Simulation summary

Na5SnP3 in P21/c
functional: DFT (r2SCAN)
single-axis rms displacement u_rms (Na, 298 K): 0.156 angstrom
single-axis rms displacement u_rms (Sn, 298 K): 0.100 angstrom
single-axis rms displacement u_rms (P, 298 K): 0.114 angstrom

Ag2BeSnSe4 in I-42m, electrons
functional: r²SCAN with spin–orbit coupling
remark: The undoped crystal's own electrons and holes change the coefficient by 10 μV/K or more up to 10¹⁹ per cm³ at 600 K and up to 10¹⁹ at 900 K, and the second set's often at heavier doping and lower temperature too. Those values hang on the gap, and on giving electrons and holes the same relaxation time. r2SCAN usually makes a gap too narrow. HSE06 gives these bands a gap of 0.64 eV
largest ratio of power factor to scattering time at 300 K: 4.8 ×10¹⁰ W/(m K² s)
largest ratio of power factor to scattering time at 600 K: 15 ×10¹⁰ W/(m K² s)
largest ratio of power factor to scattering time at 900 K: 27 ×10¹⁰ W/(m K² s)

monoclinic Tl2PbZrSe4 in C2/c, CB electrons
functional: HSE06 with spin–orbit coupling
thermoelectric power (TEP) at 600 K with doping of 1e+18 per cubic centimetre: -456 μV/K
thermoelectric power (TEP) at 600 K with doping of 1e+19 per cubic centimetre: -263 μV/K
thermoelectric power (TEP) at 600 K with doping of 1e+20 per cubic centimetre: -111 μV/K
thermoelectric power (TEP) at 600 K with doping of 1e+21 per cubic centimetre: -39 μV/K

MgGa2GeO6 in C2/c
functional: DFT (r2SCAN)
maximum phonon frequency: 869 cm^-1
ω_LO,max at Γ: 869 cm^-1
phonon band center: 391 cm^-1
Debye temperature from the mean lattice vibrational frequency: 750 K
maximum phonon gap: 98 cm^-1
E_ZPE: 72.7 meV/atom

beta-Li3BN2, hole-type charge carriers
functional: r²SCAN with spin–orbit coupling
thermoelectric power (TEP) at 600 K with doping of 1e+18 per cubic centimetre: 730 μV/K
thermoelectric power (TEP) at 600 K with doping of 1e+19 per cubic centimetre: 531 μV/K
thermoelectric power (TEP) at 600 K with doping of 1e+20 per cubic centimetre: 334 μV/K
thermoelectric power (TEP) at 600 K with doping of 1e+21 per cubic centimetre: 151 μV/K

tetragonal Ba2Ca2Sb2O in I4/mmm, for T = 600 K
functional: r²SCAN+rVV10
upper cut-off frequency enclosing 50% of the integrated spectral thermal conductivity κ(ω): 42 cm^-1
upper cut-off frequency enclosing 90% of the integrated spectral thermal conductivity κ(ω): 155 cm^-1

CuAl2AsSe2 in I-4m2, holes
functional: r²SCAN with spin–orbit coupling
remark: The undoped crystal's own electrons and holes change the coefficient by 10 μV/K or more up to 10¹⁸ per cm³ at 900 K, and the second set's often at heavier doping and lower temperature too. Those values hang on the gap, and on giving electrons and holes the same relaxation time. r2SCAN usually makes a gap too narrow. HSE06 gives these bands a gap of 1.77 eV
thermoelectric power (TEP) at 300 K with doping of 1e+18 per cubic centimetre: 568 μV/K
thermoelectric power (TEP) at 300 K with doping of 1e+19 per cubic centimetre: 373 μV/K
thermoelectric power (TEP) at 300 K with doping of 1e+20 per cubic centimetre: 195 μV/K
thermoelectric power (TEP) at 300 K with doping of 1e+21 per cubic centimetre: 82 μV/K

monoclinic MnZrF6·5H2O in C2
functional: r²SCAN+U+rVV10 and HSE06
piezoelectric stress coefficient e_33 maximized over crystal orientation: 0.14 C m⁻²